First-principles data

Hf2BN in Cmcm by MVS -> DOS within ~0.4 eV of E_F 0.281 states/eV per atom
VPd12 in Im-3, cubic by HSE06 hybrid DFT -> DOS within ~0.4 eV of E_F 0.824 states/eV per atom
Hf6AlAs2(10-10) slab in P-62m, hexagonal, 18.8 Å thick layer by DFT (PBEsol) -> DOS within ~0.2 eV of E_F 0.688 states/eV per atom
Y4Sb3Bi in Pm-3m, cubic, Te on the Bi site (TeBi), 1 in every 4 substituted by HSE06 hybrid DFT -> computed gap between the highest occupied and lowest unoccupied levels 0.000 eV
Sc4InC2S in P-6m2, (11-20) surface, 8.4 Å film by r2SCAN meta-GGA -> mean nearest-neighbor separation 2.335 Å, slab thickness between the outermost nuclei 7.565 Å, shortest interatomic distance 2.108 Å
MgAg3In3 in R-3, rhombohedral by PET-OMAD-S (machine-learned potential) -> Voigt–Reuss–Hill shear modulus 26.51 GPa, aggregate Young's modulus Y (VRH) 69.44 GPa, elastic constant C11 81.19 GPa, elastic constant C12 40.11 GPa, elastic constant C13 42.07 GPa, elastic constant C33 161.2 GPa
Co4PdNi3(010) slab in C2/m, monoclinic, 6.3 Å thick layer by DFT (PBEsol) -> DOS within ~0.2 eV of E_F 1.247 states/eV per atom, degree of spin polarisation around E_F -69.82 %, largest atomic spin magnetic moment 1.944 μB
Ag6Al in C2/m, monoclinic by DFT (PBEsol) -> lowest zone-centre optic mode frequency (negative when imaginary) 66.06 cm⁻¹
CoPSe in P21/c, Si substituting for P, 1 in 8 by HSE06 hybrid DFT -> computed largest spacing between adjacent energy levels near the Fermi level 0.496 eV, computed gap between the highest occupied and lowest unoccupied levels 0.000 eV
L12 Pt3In in Pm-3m, Bi substituting for In, 1 in 8 by DFT-LDA -> DOS within ~0.4 eV of E_F 0.642 states/eV per atom
ordered InP0.75Sb0.25 in P1, triclinic, neutral In vacancy (VIn) (site 3 of 4), 32 atoms/cell by MS-PBEl -> computed gap between the highest occupied and lowest unoccupied levels 0.000 eV
SrMnZrN3(010) slab in P2_1/m, monoclinic, 9.9 Å thick layer by DFT (PBEsol) (remark: doubtful) -> mean nearest-neighbor separation 1.991 Å, slab thickness between the outermost nuclei 8.456 Å, shortest interatomic distance 1.687 Å